We ran HSE06 on a V_Pd^{×} center in cubic intermetallic ScHfPtPd in F-43m, #216 (32-atom supercell, referenced to the pure elements) (remark: doubtful: it includes the strain energy of another functional's geometry) and found that its defect formation energy is 2.00 eV. We ran BLYP on the (001) surface of LaNiAu2 in Cmcm (15.0 Å film) and found that its work function is 4.10 eV. We ran HSE06 on a Zn_In center (5-fold site) in rhombohedral magnesium indium oxide Mg3In2O6 in R3m, #160 (1/6 substitution) and found that its calculated gap between filled and empty levels is 1.637 eV, its net spin moment of the cell is 1 μB and its largest spin moment on one atom is 0.652 μB. We ran r²SCAN on a Cu_Pd center (next to 2 Ga, 8 Pd and 2 Zr) in tetragonal intermetallic ZrPd6Ga in P4/mmm, #123 (1/24 substitution) and found that its lattice constant a is 3.953 Å, its lattice constant c is 7.809 Å, its mean distance from the doped site to its 12 nearest neighbours is 2.752 Å and its change in volume per atom is -0.584 %. When a (010)-oriented monoclinic C2La2O surface in C2/c, #15 (8.6 Å thick film) is calculated with HSE12s, the work function is 1.88 eV. We ran EAM (force field) on a (010)-oriented monoclinic intermetallic Ta2Co3Cu3 surface in Cm, #8 (3.6 Å thick film) and found that its surface energy is 2.10 J/m2. We ran PET-OMat-S (machine-learned potential) on a V_Ag^{×} center in monoclinic intermetallic Pd5Ag2Bi in C2/m, #12 (32-atom supercell, referenced to the pure elements) and found that its defect formation energy is 1.37 eV. When the (101) surface of Sc2HfRu3 in P4/mmm (12.1 Å film) is calculated with HSE06, the work function is 3.48 eV. When N substituting for C (site 6 of 6) in GeSi3C3Sn in P1 (1 in 12) is calculated with LDA (remark: doubtful: it includes the strain energy of another functional's geometry), the substitution energy is -1.02 eV. When hexagonal niobium molybdenum carbide NbMo2C3 in P-62c, #190 is calculated with r²SCAN, the density is 8.275 g/cm³, the mean distance to the nearest neighbour is 2.209 Å, the lattice constant a is 5.117 Å, the lattice constant c is 5.678 Å, the mean distance from Mo to its 6 nearest neighbours is 2.214 Å and the mean distance from Nb to its 6 nearest neighbours is 2.229 Å. We ran r²SCAN on a (100)-oriented tetragonal intermetallic U2Fe2Sn surface in P4/mbm, #127 (10.8 Å thick film) (remark: doubtful: it includes the strain energy of another functional's geometry) and found that its surface energy is 1.74 J/m2. When a (10-10)-oriented trigonal intermetallic MnCo surface in P-3m1, #164 (6.3 Å thick film) is calculated with PBEsol (remark: doubtful), the work function is 4.79 eV. When a Bi_S^{×} center (3-fold site) in monoclinic BiBrMnS2 in C2/m, #12 (30-atom supercell, referenced to the pure elements) is calculated with PBEsol (remark: not the ground state), the defect formation energy is 1.91 eV. We ran WC on a V_La^{×} center in tetragonal strontium lanthanum ruthenium silicide SrLaRu2Si2 in P4mm, #99 (24-atom supercell, referenced to the pure elements) (remark: doubtful: it includes the strain energy of another functional's geometry) and found that its defect formation energy is 2.82 eV. We ran r²SCAN on the (010) surface of Fe5Ga in C2/m (8.0 Å film) and found that its mean distance to the nearest neighbour is 2.442 Å, its distance between the film's outermost nuclei is 6.337 Å and its shortest distance between two atoms is 2.414 Å. When a (010)-oriented monoclinic intermetallic Rh4NiZn surface in C2/m, #12 (7.9 Å thick film) is calculated with HSE06, the calculated band gap is 0.00 eV. When a (100)-oriented orthorhombic iron nitride Fe3N2 surface in Pnma, #62 (11.4 Å thick film) is calculated with PBEsol (remark: doubtful), the surface energy is 1.14 J/m2. When an atomically thin sheet of orthorhombic CaCl2O4 in Ccce, #68 (2-layer) is calculated with HISS, the calculated band gap is 5.61 eV. We ran r²SCAN on a Pt_Cu center in monoclinic copper indium antimonide Cu2In2Sb in C2/m, #12 (1/12 substitution) and found that its lattice constant a is 9.342 Å, its lattice constant b is 3.870 Å, its lattice constant c is 6.176 Å, its mean distance from the doped site to its 8 nearest neighbours is 2.757 Å and its change in volume per atom is 0.632 %. We ran HLE17 on an Y_i^{×} center in tetragonal lanthanum yttrium oxide La2Y2O in P4/mmm, #123 (30-atom simulation cell) and found that its density of states within about 0.4 eV of the Fermi level is 1.481 states/eV per atom. When a (10-11)-oriented β-O3Pu2 surface (8.5 Å thick film) is calculated with PBEsol (remark: doubtful), the work function is 2.27 eV. When tetragonal yttrium zirconium arsenide YZrAs in P4/nmm, #129 is calculated with r2SCAN-L, the calculated band gap is 0.00 eV. When a (010)-oriented orthorhombic rubidium mercury indium telluride RbHg2InTe4 surface in I222, #23 (13.2 Å thick film) is calculated with HISS+SOC, the calculated band gap is 2.49 eV. We ran LDA on a V_Mo^{×} center (site 4 of 4) in orthorhombic ordered MoS0.5Se1.5 in Pmm2, #25 (48-atom simulation cell) and found that its net spin moment of the cell is 0.010 μB and its largest spin moment on one atom is 0.001 μB.